Calculated properties

When substitutional Sb at the Σ9 (221)[1-10] symmetric tilt grain boundary of fcc Cu (one Sb atom per 0.39 nm² of GB area, tension normal to the GB at 0 K, lateral lattice parameters fixed, 80-site bicrystal, minimum width 5.1 Å, GB spacing 12 Å) is calculated with r2SCAN, the mean lateral stress at the peak normal stress (tension positive) is 8.0 GPa and the shear stress τ on the boundary plane at maximum σn is 0.0 GPa.